Within r2SCAN meta-GGA, Cs2MoOBr5 (I4mm, #107) (-1.5% (001) biaxial strain) is found to have a highest spin magnetic moment among all atomic sites of 0.474 Bohr magnetons, a strain energy of 0.833 meV/atom and an average in-plane stress (tensile positive) of -0.267 GPa. Sr2Mg3O5 (Immm, #71) was studied in DFT (PBEsol) (remark: without LO-TO splitting), where its top zone-centre optical mode equals 595 cm-1. Within MS-PBEl, ZrHf2SSe5 (P3m1, #156) is found to have a calculated E_gap of 0.61 eV. Within r2SCAN meta-GGA, Ni2AgZn (P4/mmm) (at 6 GPa) (remark: doubtful: two programs disagree under PBEsol) is found to have a lattice parameter a of 2.810 Å. Within r2SCAN meta-GGA, CsLiTeBr5Cl (P1, #1) is found to have an effective mass of electrons of 1.88 m_e. Within HSE06 hybrid DFT, Zn2Cd2STe3 (C2, #5) is found to have an effective mass of electrons of 0.12 m_e. TaW2Mo5 (I4/mmm, #139) was studied in DFT (PBEsol), where its heat of formation equals -0.07 eV per atom. Within TASK, Tl2ZrBr5I (I4mm, #107) is found to have a calculated smallest valence-to-conduction band gap at the same k-point of 3.308 eV.